| formula | system | functional | remark | result |
|---|---|---|---|---|
| clean TiN (100) facet | tris(acetylacetonato)rhodium adsorbed, A = 1.78 nm², P = 10 Pa | transition-state theory on rev-vdW-DF2//r2SCAN+rVV10 | not checked against measurements; crowded by its periodic images; the adsorbed molecule has a nearly broken bond | log10 of the equilibrium fractional coverage by the intact molecule, ignoring reactions (250 °C) 0.0 |
| amorphous Si$_{3}$N$_{4}$ film surface with NH$_{2}$ and NH site densities of 4.3 and 4.3 nm⁻², respectively | reaction C11H19O2* + H2O → Hthd + OH* at a full inhibitor layer of 2,2,6,6-tetramethyl-3,5-heptanedione (enol) (bound by Hthd + NH2* → C11H19O2* + NH3; 1.7 per nm²), A = 1.16 nm², P = 10 Pa | transition-state theory on optB88-vdW//r2SCAN+rVV10 | r2SCAN+rVV10 missed its lab check on layers' densities and losses; its edge-sharing tetrahedra may be unusually reactive; one patch of a glass that a learned potential made; the slab has a lower form | log10 of the reaction probability per collision (250 °C) -10.7 |
| amorphous SiO2 with 4.1 OH per nm², carrying the product of O-H* + Ru(cymene)(chd) → O-Ru(cymene)(chd·H)* | reaction Ru(cymene)(chd·H)* + H2 → RuH(cymene)* + chd·H2, 1.45 nm² cell | HSE06-D3(BJ)//r2SCAN+rVV10 | not checked against measurements; a higher saddle may lie on the way; a lower path may exist; a structure isn't fully relaxed; one patch of a glass that a learned potential made; the precursor's own reaction is doubtful; the slab has a lower form | activation barrier (from the adsorbed state) 1.37 eV; transition-state energy (relative to the separated reactants) 1.22 eV |
| hydrogen-passivated Si$_{0.5}$Ge$_{0.5}$(100)-(2×1) surface with a single H on every dimer atom | reaction Si-H* + Ru(dmbd)(CO)3 → Si-Ru(CO)3(dmbd·H)* (Ru(dmbd)(CO)3 = tricarbonyl(2,3-dimethylbutadiene)ruthenium), lateral cell area: 1.22 nm² | rev-vdW-DF2//r2SCAN+rVV10 | r2SCAN+rVV10 missed its lab check on barriers; one random arrangement of the alloy; the saddle may be that of another motion | activation barrier (from the adsorbed state) 1.38 eV; transition-state energy (relative to the separated reactants) 0.87 eV |
| amorphous HfO$_{2}$ with 6.7 OH per 100 Å² of surface | tetraisopropoxohafnium adsorbed, A = 2.39 nm², P = 10 Pa | transition-state theory on r2SCAN+rVV10 | not checked against measurements; one patch of a glass that a learned potential made | log10 of the equilibrium fractional coverage by the intact molecule, ignoring reactions (250 °C) 0.0 |
| Ru(0001) with a (2×2) overlayer of 0.25 ML O in hcp hollow sites | reaction HfCp(NMe2)3 → C11H22HfN3* + H* (by C-H scission, on the surface's metal atoms; HfCp(NMe2)3 = (cyclopentadienyl)tris(dimethylamido)hafnium), lateral cell area: 1.01 nm² | optB88-vdW//r2SCAN+rVV10 | r2SCAN+rVV10 missed its lab check on barriers; crowded by its periodic images | transition-state energy (relative to the separated reactants) -1.53 eV |
| amorphous MoO3 with 4.1 OH per nm² (a model of molybdenum's native oxide) | reaction [C2H5O]* + HfCl4 → Cl* + [C2H5O]HfCl3 at a full inhibitor layer of ethanol (bound by EtOH + OH* → C2H5O* + H2O; 3.4 per nm²), 1.46 nm² cell | ωB97M-V//r2SCAN+rVV10 | not checked against measurements; one patch of a glass that a learned potential made | reaction energy (from the separated reactants to the adsorbed products) -0.96 eV; reaction energy (from the separated reactants to the separated products) 0.05 eV |
| amorphous Al$_{2}$O$_{3}$ with 7.2 OH per 100 Å² of surface | reaction O-H* + Ru(acac)2(CO)2 → O-Ru(acac)(CO)2* + Hacac (Ru(acac)2(CO)2 = bis(acetylacetonato)dicarbonylruthenium), lateral cell area: 2.22 nm² | r2SCAN+rVV10 | one patch of a glass that a learned potential made; the slab has a lower form | length of the new Ru-O bond in the product 1.96 Å |
| bare Cu(111) | reaction HfCp(OMe)3 → Hf(C5H5)(OMe)2* + OMe* (HfCp(OMe)3 = (cyclopentadienyl)trimethoxohafnium) at a full inhibitor layer of acetic acid (bound by AcOH → C2H3O2* + ½ H2; 6.7 per nm²), less one molecule per cell,, 1.48 nm² cell, gas at 10 Pa | transition-state theory on rev-vdW-DF2//r2SCAN+rVV10 | not checked against measurements; the inhibitors move aside, over an unknown barrier; the product can fall back, so it assumes a further step that takes 1 s; with estimated vibrations | log10 of the net rate per site in s⁻¹, ignoring competing reactions (150 °C) -11.4; log10 of the net rate per site in s⁻¹, ignoring competing reactions (250 °C) -11.8; log10 of the net rate per site in s⁻¹, ignoring competing reactions (350 °C) -12.5 |
| clean NiAl (110) facet | reaction BuSH → SBu* + H* (by S-H scission; BuSH = butanethiol), A = 0.92 nm², P = 10 Pa | transition-state theory on r2SCAN+rVV10 | this method missed its lab check on sticking probabilities; an unconfirmed saddle; assumes that the H is carried off; with estimated vibrations | log10 of the net rate per site in s⁻¹, ignoring competing reactions (150 °C) 4.4; log10 of the net rate per site in s⁻¹, ignoring competing reactions (250 °C) 4.4; log10 of the net rate per site in s⁻¹, ignoring competing reactions (350 °C) 4.2; log10 of the net rate per site in s⁻¹, ignoring competing reactions (450 °C) 3.9 |
| W (110), bare | reaction [C2H5O]* + HfCl4 → Cl* + [C2H5O]HfCl3 at a full inhibitor layer of (3-aminopropyl)triethoxysilane (bound by APTES → SiC7H18NO2* + C2H5O*; 1.3 per nm²), lateral cell area: 1.48 nm² | r2SCAN+rVV10 | the reference layer relaxed to a lower form | reacting Hf-O distance at the transition state 3.11 Å; reacting Hf-Cl distance at the transition state 2.37 Å; reacting Cl-W distance at the transition state 3.11 Å |
| hydroxylated hexagonal La$_{2}$O$_{3}$(0001) slab with a surface OH concentration of 10.0 nm⁻² | MoCl5 adsorbed, lateral cell area: 1.20 nm² | transition-state theory on rev-vdW-DF2//r2SCAN+rVV10 | not checked against measurements; includes a rearrangement of the surface; the slab has a lower form; the surface has many forms, and lower ones may exist | Arrhenius activation energy of molecular desorption (250 °C) 3.88 eV; log10 of the rate constant of molecular desorption in s⁻¹ (150 °C) -27.3; log10 of the rate constant of molecular desorption in s⁻¹ (250 °C) -18.5; log10 of the rate constant of molecular desorption in s⁻¹ (350 °C) -12.5; log10 of the rate constant of molecular desorption in s⁻¹ (450 °C) -8.2 |